Compound & Space group & Functional & ⟨d$_{NN}$⟩ (Cd site, 3-fold coordination) [angstrom] \\
\hline
CdPbSe$_{2}$ & Cm, monoclinic & r²SCAN+rVV10 & 2.687 \\
CdS$_{2}$Sn & Cm, monoclinic & PBE+D3(BJ) & 2.719 \\